First-principles data

Task: estimate the r2SCAN on HSE06 geometries result for a substitutional Se impurity at the O site in B4 ZnO (charge +1, spin 1/2, about C1 symmetry, nucleus: O with 4 Zn at 1.93 to 2.02 Å, 3.21 Å from the atom with the most spin) (remark: in a test radical the isotropic part was over 25% off the all-electron value).
Answer: isotropic ¹⁷O hyperfine coupling a -15.0 MHz and axial ¹⁷O hyperfine coupling b (A∥ = a + 2b) -13.1 MHz

Task: estimate the HSE result for interstitial H next to interstitial H in alpha-quartz SiO2 (space group P3221) (charge -1, spin 1/2, about C2 symmetry, nucleus: O with 2 Si at 1.60 to 1.61 Å, 2.4 Å from the atom with the most spin, mean of 2 alike) (remark: this charge is never the stable one).
Answer: isotropic ¹⁷O hyperfine coupling a -10.5 MHz, axial ¹⁷O hyperfine coupling b (A∥ = a + 2b) -1.45 MHz, quadrupole coupling eQVzz/h of ¹⁷O -5.59 MHz, field-gradient asymmetry η 0.10, net spin on the atom (in its Voronoi cell) 0.009 electrons and net s spin on the atom (in its PAW sphere) 0.001 electrons

Q: What does r2SCAN on HSE06 geometries give for a substitutional La impurity at the Zr site in HfZrO$_{4}$ (space group Pc, no. 7) (polar orthorhombic phase, Hf and Zr in alternate (001) planes, charge +2, spin 3/2, about C1 symmetry, nucleus: O with 2 Hf at 2.09 to 2.32 Å, 1 Zr at 2.26 Å and 1 O at 2.29 Å, 2.81 Å from the atom with the most spin) (remark: a lower, rearranged state exists; the ground state is unsure; the defect's images may have set the spin's place; in a test radical the isotropic part was over 25% off the all-electron value)?
A: The isotropic ¹⁷O hyperfine coupling a is -25.1 MHz and the axial ¹⁷O hyperfine coupling b (A∥ = a + 2b) is -27.7 MHz.

Task: estimate the PBEsol on HSE06 geometries result for a substitutional C impurity at the O site complexed with a substitutional C impurity at the O site in beta-Ga$_{2}$O$_{3}$ (charge -1, spin 1/2, on the O site with 3 Ga at a mean 1.87 Å and the O site with 3 Ga at a mean 1.87 Å, about C2h symmetry, nucleus: O with 4 Ga at 1.86 to 2.25 Å, 2.8 Å from the atom with the most spin, mean of 4 alike).
Answer: isotropic ¹⁷O hyperfine coupling a 0.98 MHz, axial ¹⁷O hyperfine coupling b (A∥ = a + 2b) -1.46 MHz, quadrupole coupling eQVzz/h of ¹⁷O 3.15 MHz and net spin on the atom (in its Voronoi cell) 0.008 electrons

Task: estimate the r2SCAN on HSE06 geometries result for H at an interstitial site complexed with a substitutional Ge impurity at the Al site in alpha-Al$_{2}$O$_{3}$ (space group R$\bar{3}$c, no. 167) (charge +1, spin 1/2, about C1 symmetry, nucleus: O with 3 Al at 1.85 to 1.99 Å and 1 Ge at 1.93 Å, 1.93 Å from the atom with the most spin) (remark: this charge is never the stable one; in a test radical the isotropic part was over 25% off the all-electron value).
Answer: isotropic ¹⁷O hyperfine coupling a -140 MHz and axial ¹⁷O hyperfine coupling b (A∥ = a + 2b) -20.2 MHz

Task: estimate the r2SCAN on HSE06 geometries result for a missing In atom complexed with a substitutional Ga impurity at the In site in bixbyite In$_{2}$O$_{3}$ (charge 0, spin 1/2, on the In site with 6 O at a mean 2.19 Å and the In site with 6 O at a mean 2.19 Å, about C1 symmetry, nucleus: O with 1 O at 1.31 Å and 2 In at 2.45 to 2.49 Å, with the most spin) (remark: in a test radical the isotropic part was over 25% off the all-electron value).
Answer: isotropic ¹⁷O hyperfine coupling a -74.2 MHz and axial ¹⁷O hyperfine coupling b (A∥ = a + 2b) -84.4 MHz

Q: What does DD-PBE0 on HSE06 geometries give for a substitutional Fe impurity at the Ga site in InGaZnO$_{4}$ (space group P2/m, no. 10) (Ga and Zn ordered in rows, charge +1, spin 2, about Cs symmetry, nucleus: O with 1 Fe at 1.81 Å and 3 In at 2.33 to 2.34 Å, 1.81 Å from the atom with the most spin)?
A: The isotropic ¹⁷O hyperfine coupling a is -4.79 MHz, the axial ¹⁷O hyperfine coupling b (A∥ = a + 2b) is 6.10 MHz, the quadrupole coupling eQVzz/h of ¹⁷O is -6.08 MHz and the net spin on the atom (in its Voronoi cell) is -0.004 electrons.

Task: estimate the r2SCAN on HSE06 geometries result for a vacancy of O next to a vacancy of O in Si2N2O (space group Cmc21) (charge +1, spin 1/2, about Cs symmetry, nucleus: O with 2 Si at 1.63 to 1.64 Å, 3.61 Å from the atom with the most spin, mean of 2 alike) (remark: this charge is never the stable one; in a test radical the isotropic part was over 25% off the all-electron value).
Answer: isotropic ¹⁷O hyperfine coupling a -3.85 MHz and axial ¹⁷O hyperfine coupling b (A∥ = a + 2b) -0.41 MHz

Q: What does HSE give for Al on Hf's site in HfO2 (space group Pca21) (charge +1, spin 1, about C1 symmetry, nucleus: O with 3 Hf at 2.02 to 2.20 Å, 2.65 Å from the atom with the most spin) (remark: a lower, rearranged state exists; the electron may be partly the host's own)?
A: The isotropic ¹⁷O hyperfine coupling a is -4.42 MHz, the axial ¹⁷O hyperfine coupling b (A∥ = a + 2b) is -4.88 MHz, the quadrupole coupling eQVzz/h of ¹⁷O is 1.92 MHz, the field-gradient asymmetry η is 0.51, the net spin on the atom (in its Voronoi cell) is 0.055 electrons and the net s spin on the atom (in its PAW sphere) is 0.002 electrons.

Task: estimate the HSE result for an oxygen divacancy in alpha-quartz GeO$_{2}$ (space group P3$_{1}$21, no. 152) (charge -1, spin 1/2, about C2 symmetry, nucleus: O with 2 Ge at 1.73 to 1.75 Å, 6.28 Å from the atom with the most spin, mean of 2 alike).
Answer: isotropic ¹⁷O hyperfine coupling a -4.58 MHz, axial ¹⁷O hyperfine coupling b (A∥ = a + 2b) -0.47 MHz, quadrupole coupling eQVzz/h of ¹⁷O -7.66 MHz, field-gradient asymmetry η 0.58, net spin on the atom (in its Voronoi cell) 0.003 electrons and net p spin on the atom (in its PAW sphere) 0.002 electrons

Task: estimate the r2SCAN on HSE06 geometries result for a Zr self-interstitial in monoclinic ZrO$_{2}$ (space group P2$_{1}$/c, no. 14) (charge -1, spin 1/2, about C1 symmetry, nucleus: O with 4 Zr at 2.14 to 2.26 Å, 2.15 Å from the atom with the most spin) (remark: in a test radical the isotropic part was over 25% off the all-electron value).
Answer: isotropic ¹⁷O hyperfine coupling a -6.38 MHz and axial ¹⁷O hyperfine coupling b (A∥ = a + 2b) -2.20 MHz

Task: estimate the r2SCAN on HSE06 geometries result for a vacancy of Hf in HfSiO4 (space group I41/amd) (charge -1, spin 1/2, about C1 symmetry, nucleus: O with 1 Si at 1.69 Å and 1 Hf at 2.36 Å, with the most spin) (remark: this charge is never the stable one; in a test radical the isotropic part was over 25% off the all-electron value).
Answer: isotropic ¹⁷O hyperfine coupling a -87.2 MHz and axial ¹⁷O hyperfine coupling b (A∥ = a + 2b) -118 MHz

Q: What does PBEsol on HSE06 geometries give for a missing Ti atom in tetragonal SrTiO$_{3}$ (charge -1, spin 1/2, about C1 symmetry, nucleus: O with 2 Ti at 1.86 to 2.06 Å and 3 Sr at 2.70 to 2.84 Å, 2.9 Å from the atom with the most spin) (remark: this charge is never the stable one; the state is in doubt; some of the distortion may be the host's own)?
A: The isotropic ¹⁷O hyperfine coupling a is -4.77 MHz, the axial ¹⁷O hyperfine coupling b (A∥ = a + 2b) is -4.51 MHz, the quadrupole coupling eQVzz/h of ¹⁷O is 0.90 MHz and the net spin on the atom (in its Voronoi cell) is 0.029 electrons.

Task: estimate the DD-PBE0 on HSE06 geometries result for a substitutional N impurity at the O site in rutile SnO$_{2}$ (charge +3, spin 1, about C1 symmetry, nucleus: O with 3 Sn at 2.06 to 2.15 Å, 2.7 Å from the atom with the most spin) (remark: this charge is never the stable one).
Answer: isotropic ¹⁷O hyperfine coupling a -8.76 MHz, axial ¹⁷O hyperfine coupling b (A∥ = a + 2b) -4.41 MHz, quadrupole coupling eQVzz/h of ¹⁷O 6.76 MHz and net spin on the atom (in its Voronoi cell) 0.051 electrons

Q: What does DD-PBE0 on HSE06 geometries give for a substitutional Fe impurity at the Ti site in anatase (TiO$_{2}$) (charge +2, spin 2, about Cs symmetry, nucleus: O with 1 Fe at 1.83 Å and 2 Ti at 2.04 to 2.06 Å, 1.83 Å from the atom with the most spin, mean of 2 alike) (remark: a lower, rearranged state exists)?
A: The isotropic ¹⁷O hyperfine coupling a is -6.81 MHz, the axial ¹⁷O hyperfine coupling b (A∥ = a + 2b) is -6.61 MHz, the quadrupole coupling eQVzz/h of ¹⁷O is -5.16 MHz and the net spin on the atom (in its Voronoi cell) is 0.172 electrons.